At the ωB97X-D3(BJ) level, the oxidative addition IrH(CO)3(g) + CH4(g) → IrH2(CH3)(CO)3(g) shows an entropy of activation at 298 K and 1 bar (singlet pathway, from separated reactants) of -134.6 J/(mol K) and a ΔZPVE from the separated reactants to the singlet TS of 0.5 kJ/mol.

At the ωB97X-D3(BJ) level, the protolytic elimination of HI from MoI4 + H2O2 to form Mo(OOH)I3 in the gas phase shows an entropy of activation at 298 K and 1 bar relative to the separated reactants on the triplet path of -161.2 J/(mol K) and a vibrational zero-point energy of the triplet transition state relative to that of the isolated reactants of -9.6 kJ/mol.

At the ωB97X-D3(BJ) level, the bimolecular gas-phase exchange BH(CH3)2 + SiH4 → BH2CH3 + SiH3CH3 shows an entropy of activation at 298 K and 1 bar (singlet pathway, from separated reactants) of -164.0 J/(mol K) and a ΔZPVE from the separated reactants to the singlet TS of 19.8 kJ/mol.

At the ωB97X-D3(BJ) level, the gas-phase exchange SiH(N(CH3)2)3 + Si2H6 = SiH2(N(CH3)2)2 + CH3N(CH3)SiH2SiH3 shows an entropy of activation at 298 K and 1 bar (singlet pathway, from separated reactants) of -194.6 J/(mol K) and a ΔZPVE from the separated reactants to the singlet TS of 13.3 kJ/mol.